At the vdW-DF-cx level, BaCdTeS (space group Cmc21) shows a net spin moment of 0.00 μ_B/atom.
According to r2SCAN+U, perovskite CrTlO$_3$ has a net spin moment of 0.00 μ_B/atom.
According to r²SCAN, BiLiO$_2$ (space group P2/c, monoclinic) has a net spin moment of 0.00 μ_B/atom.
According to r2SCAN+rVV10, BePb$_3$F$_8$ (space group R3, rhombohedral) has a net spin moment of 0.00 μ_B/atom.
At the r2SCAN+rVV10 level, AgCsTeBr (space group P4/nmm, tetragonal) shows a net spin moment of 0.00 μ_B/atom.
According to r²SCAN, CuTlS (space group P4/nmm, tetragonal) has a net spin moment of 0.00 μ_B/atom.
At the r2SCAN+rVV10 level, Mo$_3$Cs$_2$Sb$_3$ (space group P-6m2, hexagonal) shows a net spin moment of 0.00 μ_B/atom.
According to r²SCAN, Bi$_3$LaO$_4$S$_2$ (space group Amm2, orthorhombic) has a net spin moment of 0.00 μ_B/atom.